Calculated properties

Cd2GeSiAsP3 (P1, no. 1)
functional: HSE06
remark: doubtful: it includes the strain energy of another functional's geometry
energy of mixing from Cd2GeSiP4 and Cd2GeSiAs4 in the I-4 structure: 3.275 meV/atom